Computed values

monoclinic BiSb₃V₄O₁₆ [P2]
functional: DFT-PBEsol
remark: doubtful: two programs disagree under PBEsol
mean electron effective mass: 1.66 electron masses

cubic K₂MnH₆ [Fm3̄m]
functional: DFT-PBEsol
mean electron effective mass: 2.73 electron masses

rhombohedral Mg₂SbAsSe₆ [R3]
functional: rev-vdW-DF2
mean electron effective mass: 0.52 electron masses

chalcostibite CuSbS₂
functional: DFT-HSE06
mean electron effective mass: 0.37 electron masses

Sn3PtS8 [R-3m]
functional: TM
mean electron effective mass: 0.48 electron masses

monoclinic Sn₂PtS₆ [C2/m], 2D sheet, 2-layer-thick film
functional: HSE06+D3
mean electron effective mass: 0.65 electron masses

cubic TiAuAl [F4̄3m]
functional: DFT-r2SCAN
mean electron effective mass: 0.74 electron masses

monoclinic In₂Po₅ [C2/m]
functional: TASK
mean electron effective mass: 0.26 electron masses